the gas-phase dissociative electron attachment e⁻ + GeCl3(SMe) → GeCl2(SMe) + Cl⁻ by ωB97M-V//ωB97X-D3(BJ) (remark: not checked against measurements) -> thermodynamic threshold energy at 0 K 0.21 eV